First-principles data

- ZnMg2O3 (I4/mmm, tetragonal), [001]–[110] shear strain: +1.5%: DFT-LDA strain-induced change in total energy 0.840 meV per atom, shear stress 1.922 GPa
- Al2Zr5C3 (R-3m, rhombohedral), ε_[11-20] = -1.5%, uniaxial: PET-OMAD-S (machine-learned potential) strain-induced change in total energy 2.551 meV per atom, uniaxial stress (+ tensile, − compressive) -3.370 GPa
- GeSiN2O (Cm, monoclinic), biaxial ε∥ = -0.5%, (001) plane: GGA-PBEsol strain-induced change in total energy 0.655 meV per atom, average in-plane stress (tensile positive) -1.377 GPa
- Zr2CN (C2/m, monoclinic), ε_[010] = -2.4%, uniaxial: DFT-LDA (remark: doubtful) strain-induced change in total energy 9.401 meV per atom